Simulation summary

Formula & Space group & Case & Functional & Remark & Result \\
\hline
gallium mononitride & P6_3mc & Mg substituting for Ga at a mixed (a+c) threading dislocation, Burgers vector 1/3⟨11-23⟩, line along [0001], glide plane (1-100), lowest core structure found, one defect per 10.4 Å of line & r2SCAN & - & shortest interatomic distance from Mg in the bulk crystal (charge state -1) 2.04 Å; Löwdin atomic charge on Mg in the bulk (q = -1) 1.64 e \\
a-In-Zn-O (cation ratio In:Zn = 1:1) & - & In atom (bonded to 5 O; 2.76 Å from the defect) at interstitial H (charge -1; as H on metal; nearest metals In at 1.7 Å, In at 1.9 Å, In at 2.7 Å, In at 2.8 Å and In at 3.4 Å) & r2SCAN & such values missed their lab check, which had only other elements; a learned potential made the glass; usually not the lowest form at this charge & nuclear quadrupole interaction constant C_Q(¹¹⁵In) -139 MHz; quadrupole asymmetry parameter η 0.54 \\